- monoclinic hafnium oxide [P2$_1$/c], C atom occupying an O lattice site paired with a La atom occupying a Hf lattice site, 4-fold Hf-coordinated O site, mean distance 2.20 Å, total magnetic moment 1 μB for q = -2 and 0 μB for q = -3, metastable configuration for q = -3: r2SCAN (remark: the pair isn't bound at some charges; such values missed their lab check) relaxation energy (charge -2, from the geometry of charge -3) 0.90 eV, Huang Rhys factor (charge -2, from the geometry of charge -3) 27, effective phonon energy (charge -2, along the -2/-3 configuration coordinate) 26 meV, relaxation energy (charge -3, from the geometry of charge -2) 0.88 eV, Huang Rhys factor (charge -3, from the geometry of charge -2) 26, effective phonon energy (charge -3, along the -2/-3 configuration coordinate) 26 meV
- diamond cubic Si [Fd-3m], In on Si's site next to interstitial O, net spin 1 μB at charge 0 and 0 μB at charge -1: r2SCAN (remark: the pair isn't bound at some charges; from an extrapolated curve; such values missed their lab check) relaxation energy (charge 0, from the geometry of charge -1) 0.17 eV
- 3C-silicon carbide, missing C atom, M$_{tot}$ = 1 μ_B at q = +1, M$_{tot}$ = 0 μ_B at q = 0: HSE06 (remark: such values missed their lab check) relaxation energy (charge +1, from the geometry of charge 0) 0.71 eV, Huang Rhys factor (charge +1, from the geometry of charge 0) 17, effective phonon energy (charge +1, along the +1/0 configuration coordinate) 37 meV, relaxation energy (charge 0, from the geometry of charge +1) 0.62 eV, Huang Rhys factor (charge 0, from the geometry of charge +1) 14, effective phonon energy (charge 0, along the +1/0 configuration coordinate) 40 meV
- monoclinic gallium oxide, Ca atom occupying a Ga lattice site paired with a missing O atom, with the O site 3-coordinated by Ga (⟨d⟩ = 1.91 Å) and the Ga site 6-coordinated by O (⟨d⟩ = 2.00 Å), net spin moment 0 μ_B at q = +1, 1 μ_B at q = 0: HISS (remark: one charge is never the lowest (negative U); from an extrapolated curve; such values missed their lab check) relaxation energy (charge 0, from the geometry of charge +1) 2.55 eV
- beta-silicon nitride [P6$_3$/m], B atom occupying a Si lattice site paired with a C atom occupying a N lattice site, 3-fold Si-coordinated N site, mean distance 1.74 Å, total magnetic moment 1 μB for q = -1 and 0 μB for q = -2, metastable configuration for q = -1: DD-r2SCAN (remark: the pair isn't bound at some charges; such values missed their lab check) relaxation energy (charge -1, from the geometry of charge -2) 0.83 eV, Huang Rhys factor (charge -1, from the geometry of charge -2) 9.6, effective phonon energy (charge -1, along the -1/-2 configuration coordinate) 77 meV, relaxation energy (charge -2, from the geometry of charge -1) 0.81 eV, Huang Rhys factor (charge -2, from the geometry of charge -1) 9.3, effective phonon energy (charge -2, along the -1/-2 configuration coordinate) 78 meV
- alpha-Al2O3 [R-3c], interstitial B: r2SCAN with HSE06 band edges (remark: a lower state may be missing) relaxation energy (hole capture at charge +1) 1.98 eV, mean phonon energy (hole capture at charge +1) 99 meV, lower bound on the Huang Rhys factor (hole capture at charge +1) 19.9, classical barrier to nonradiative capture (hole capture at charge +1) 1.03 eV
- monoclinic zirconia, Tc atom occupying a Zr lattice site, M$_{tot}$ = 1 μ_B at q = -4, M$_{tot}$ = 0 μ_B at q = -5: HSE06 (remark: one charge is never the lowest (negative U); such values missed their lab check) relaxation energy (charge -4, from the geometry of charge -5) 0.82 eV, Huang Rhys factor (charge -4, from the geometry of charge -5) 20, effective phonon energy (charge -4, along the -4/-5 configuration coordinate) 33 meV, relaxation energy (charge -5, from the geometry of charge -4) 0.76 eV, Huang Rhys factor (charge -5, from the geometry of charge -4) 18, effective phonon energy (charge -5, along the -4/-5 configuration coordinate) 33 meV
- GaAs (gallium arsenide), Bi atom occupying a Ga lattice site: r2SCAN with HSE06 band edges (remark: unreliable, as a larger cell changes the relaxation energy greatly) relaxation energy (hole capture at charge 0) 0.32 eV
- hexagonal lanthanum oxide, Sn atom occupying a La lattice site, M$_{tot}$ = 0 μ_B at q = -1, M$_{tot}$ = 1 μ_B at q = -2, metastable state at q = -1: HISS (remark: one charge is never the lowest (negative U); such values missed their lab check) relaxation energy (charge -1, from the geometry of charge -2) 2.03 eV
- rutile titanium dioxide, Tc atom occupying a Ti lattice site, M$_{tot}$ = 2 μ_B at q = +1, M$_{tot}$ = 3 μ_B at q = 0: r2SCAN (remark: depends on the cell's size; such values missed their lab check) relaxation energy (charge +1, from the geometry of charge 0) 0.69 eV, Huang Rhys factor (charge +1, from the geometry of charge 0) 17, effective phonon energy (charge +1, along the +1/0 configuration coordinate) 31 meV, relaxation energy (charge 0, from the geometry of charge +1) 0.74 eV, Huang Rhys factor (charge 0, from the geometry of charge +1) 18, effective phonon energy (charge 0, along the +1/0 configuration coordinate) 31 meV
- ZnO (zinc oxide), Sn atom occupying a Zn lattice site paired with an interstitial H atom, M$_{tot}$ = 0 μ_B at q = +3, M$_{tot}$ = 1 μ_B at q = +2, metastable state at q = +3: HSE06 (remark: one charge is never the lowest (negative U); the pair isn't bound at some charges; from an extrapolated curve; such values missed their lab check) relaxation energy (charge +2, from the geometry of charge +3) 0.80 eV
- diamond (carbon), substitutional Na atom, M$_{tot}$ = 1 μ_B at q = -2, M$_{tot}$ = 0 μ_B at q = -3: HISS (remark: an unsure charge correction; such values missed their lab check) relaxation energy (charge -2, from the geometry of charge -3) 0.16 eV, Huang Rhys factor (charge -2, from the geometry of charge -3) 3.6, effective phonon energy (charge -2, along the -2/-3 configuration coordinate) 44 meV, relaxation energy (charge -3, from the geometry of charge -2) 0.15 eV, Huang Rhys factor (charge -3, from the geometry of charge -2) 3.6, effective phonon energy (charge -3, along the -2/-3 configuration coordinate) 41 meV
- HfZrO$_4$ (HZO) [Pc], Sb atom occupying a Hf lattice site, M$_{tot}$ = 0 μ_B at q = -3, M$_{tot}$ = 1 μ_B at q = -4, metastable state at q = -4: DD-r2SCAN (remark: one charge is never the lowest (negative U); the same atoms are lower as another defect; from an extrapolated curve; such values missed their lab check) relaxation energy (charge -4, from the geometry of charge -3) 1.52 eV, Huang Rhys factor (charge -4, from the geometry of charge -3) 52
- InGaZnO$_4$ (IGZO) [P2/m], Sn atom occupying an In lattice site paired with a Zn-on-Ga antisite defect, cation-ordered structure, In site coordinated by 6 O, average distance 2.19 Å, total magnetic moment 1 μB for q = +1 and 0 μB for q = 0: DD-r2SCAN (remark: such values missed their lab check) relaxation energy (charge +1, from the geometry of charge 0) 0.95 eV, Huang Rhys factor (charge +1, from the geometry of charge 0) 29, effective phonon energy (charge +1, along the +1/0 configuration coordinate) 28 meV, relaxation energy (charge 0, from the geometry of charge +1) 1.24 eV, Huang Rhys factor (charge 0, from the geometry of charge +1) 34, effective phonon energy (charge 0, along the +1/0 configuration coordinate) 32 meV
- wurtzite AlN [P63mc], W on Al's site, net spin 0 μB at charge +3 and 1 μB at charge +2: HSE06 (remark: such values missed their lab check) relaxation energy (charge +3, from the geometry of charge +2) 0.82 eV, Huang Rhys factor (charge +3, from the geometry of charge +2) 14, effective phonon energy (charge +3, along the +3/+2 configuration coordinate) 50 meV, relaxation energy (charge +2, from the geometry of charge +3) 0.80 eV, Huang Rhys factor (charge +2, from the geometry of charge +3) 14, effective phonon energy (charge +2, along the +3/+2 configuration coordinate) 48 meV
- alpha-quartz SiO2 [P3221], Al on Si's site next to Sn on Si's site, net spin 0 μB at charge -1 and 1 μB at charge -2: DD-r2SCAN (remark: the same atoms are lower as another defect; the pair isn't bound at some charges; such values missed their lab check) relaxation energy (charge -1, from the geometry of charge -2) 2.21 eV, Huang Rhys factor (charge -1, from the geometry of charge -2) 92, effective phonon energy (charge -1, along the -1/-2 configuration coordinate) 21 meV, relaxation energy (charge -2, from the geometry of charge -1) 1.81 eV, Huang Rhys factor (charge -2, from the geometry of charge -1) 56, effective phonon energy (charge -2, along the -1/-2 configuration coordinate) 28 meV
- c-indium oxide, Ag atom occupying an In lattice site, at the In site with 6 O neighbors (average distance 2.19 Å), spin moment 0 μB in the 0 charge state and 1 μB in the -1 charge state: DD-r2SCAN (remark: such values missed their lab check) relaxation energy (charge 0, from the geometry of charge -1) 0.99 eV, Huang Rhys factor (charge 0, from the geometry of charge -1) 21, effective phonon energy (charge 0, along the 0/-1 configuration coordinate) 43 meV, relaxation energy (charge -1, from the geometry of charge 0) 1.13 eV, Huang Rhys factor (charge -1, from the geometry of charge 0) 26, effective phonon energy (charge -1, along the 0/-1 configuration coordinate) 40 meV